## monoclinic HfO₂(001) surface after amination, with 3.8 bridging NH₂ per nm² and 3.8 bridging OH per nm², loss peak (mostly the symmetric N-H stretch of NH2 bonded to two Hf) in the infrared difference spectrum (after less before, reacting groups only, field normal to the surface, 20 cm-1 line width) of the step N-H* + HfCl4 → N-HfCl3* + HCl, 1.1 nm² cell
r²SCAN+rVV10 results
remark: not checked against measurements; the product may have lower forms
infrared intensity lost (per cell, as that of one line of the same height): 4.2 km/mol

## amorphous InGaZnO4 with 6.9 OH per nm², loss peak (mostly the bend of OH bonded to Al and In) in the infrared difference spectrum (after less before, reacting groups only, field normal to the surface, 20 cm-1 line width) of the step O-AlCl2* + H2O → O-AlCl(OH)* + HCl (earlier: AlCl3 monomer binds at O-H and loses Cl as HCl), 1.2 nm² cell
r²SCAN+rVV10 results
remark: not checked against measurements; one small patch, and a learned potential made the glass; noisy force constants; the product may have lower forms
infrared intensity lost (per cell, as that of one line of the same height): 6.2 km/mol

## α-cristobalite SiO₂(101) surface with 4.9 single silanol groups per nm², loss peak (mostly the O-H stretch of weakly hydrogen-bonded OH bonded to Si; the higher in wavenumber of 2 such) in the infrared difference spectrum (after less before, reacting groups only, field normal to the surface, 20 cm-1 line width) of the step O-H* + HfBr4 → O-HfBr3* + HBr, 1.6 nm² cell
r²SCAN+rVV10 results
remark: not checked against measurements; the product may have lower forms
infrared intensity lost (per cell, as that of one line of the same height): 3.3 km/mol